DFT results

We ran HSE on Li3SbSe4 [I-42m] and found that its calculated electronic band gap is 2.5 eV.

We ran r²SCAN+rVV10 on orthorhombic NaRuO3 [Pnma] and found that its formation energy is -1.4 eV atom⁻¹.

We ran r²SCAN on TiCuSi [Pnma] and found that its magnetic moment per atom is 0.0 μ_B/atom.

We ran r²SCAN+rVV10 on cubic AcTe [Fm-3m] and found that its cell volume per atom is 37 Å^3/atom.